| Crystal | Symmetry | System | Functional | Result |
|---|---|---|---|---|
| Ruddlesden-Popper Fe2O6Sr3 | I4/mmm, tetragonal | under biaxial strain of -2.4% in the (110) plane | GGA-PBE | highest spin moment of any atom 3.441 μB; E_strained − E_unstrained 12.70 meV per atom; average in-plane stress (σ_xx + σ_yy)/2 (tensile > 0) -6.092 GPa |
| LuO7Si2Ti | C2/c, monoclinic | - | r2SCAN meta-GGA | highest spin moment of any atom 0.899 μB |